{"compound": "amorphous SiO2 with 4.1 OH/nm²", "system": "band of the Si-O stretch of OH bonded to Si (mixed with the Si-O stretch of O bonded to Hf and Si; one mode per cell) at the reacting site before the step (O)2Hf(NEtMe)2* + H2O → (O)2Hf(NEtMe)(OH)* + HNEtMe (earlier: Hf(NEtMe)4 binds at O-H and loses NEtMe as HNEtMe, then the grafted group loses NEtMe as HNEtMe to another O-H), A_cell = 1.5 nm²", "method": "DFT (PBEsol)", "remark": "not checked against measurements; one small patch, and a learned potential made the glass; rough, from few k-points", "infrared intensity (per cell, summed over both in-plane directions) [km/mol]": 240}